First-principles data

Within r2SCAN+D3(BJ), MoTaNb₂Se₈ in Pmm2 is found to have a V/N of 21.8 Å³ per atom.